Calculated properties

At the r²SCAN level, Na2Sc2Sb2O in I4/mmm shows a computed energy band gap of 0.00 eV.
At the HSE06 level, TlCaTeBr in R3m shows a computed energy band gap of 2.80 eV.
At the HSE06 level, orthorhombic RbCuPdF5 in Imma, No. 74 shows a computed energy band gap of 2.32 eV.
According to r²SCAN+rVV10, orthorhombic Sb5Se in Imm2, No. 44 has a computed energy band gap of 0.00 eV.
According to r²SCAN+rVV10, monoclinic K2LiScCl6 in P2_1/c, No. 14 has a computed energy band gap of 4.39 eV.
At the r²SCAN level, monoclinic RaPtH3 in C2/c, No. 15 shows a computed energy band gap of 0.00 eV.
According to HSE06, rhombohedral B6P in R-3m, No. 166 has a computed energy band gap of 3.22 eV. Experiment gives it a band gap of 3.3 eV (boron carbide type, 300 K, indirect, E perpendicular to c, optical absorption).
According to HSE06, monoclinic NaZnInCl4 in P2_1/m, No. 11 has a computed energy band gap of 4.40 eV.
According to HSE06, monoclinic LaV(PO4)2 in C2, No. 5 has a computed energy band gap of 3.45 eV.
At the r²SCAN level, tetragonal ZrGa in I4_1/amd, No. 141 shows a computed energy band gap of 0.00 eV.
At the HSE06 level, pyrochlore Y2Ti2O7 shows a computed energy band gap of 4.50 eV.
According to HSE06, PbMgCdF6 in P-31c has a computed energy band gap of 5.63 eV.
According to HSE06, tetragonal NaFeCoAs2 in I-4m2, No. 119 has a computed energy band gap of 0.00 eV.
According to r²SCAN, orthorhombic Nb6WMo5 in Immm, No. 71 has a computed energy band gap of 0.00 eV.
At the r²SCAN level, orthorhombic ScZrCu6 in Pmm2, No. 25 shows a computed energy band gap of 0.00 eV.
At the r²SCAN level, cubic NaBa2AmO6 in Fm-3m, No. 225 shows a computed energy band gap of 1.63 eV.
According to HSE06, tetragonal SrInAlTe4 in P4/nbm, No. 125 has a computed energy band gap of 1.46 eV.
According to r²SCAN, LaRh2Sb in R-3m has a computed energy band gap of 0.00 eV.
At the HSE06 level, tetragonal Ni5InSb in P4/mmm, No. 123 shows a computed energy band gap of 0.00 eV.
At the HSE06 level, CdAs2O6 in P-31m shows a computed energy band gap of 4.20 eV.
According to HSE06, monoclinic K2CeYS4 in P2/m, No. 10 has a computed energy band gap of 2.85 eV.
At the HSE06 level, EuAmO4 in R-3m shows a computed energy band gap of 0.30 eV.
At the HSE06 level, tetragonal CaMn2F6 in P4_2/mnm, No. 136 shows a computed energy band gap of 5.27 eV.
At the HSE06 level, triclinic MnAl2Se3S in P1, No. 1 shows a computed energy band gap of 3.49 eV.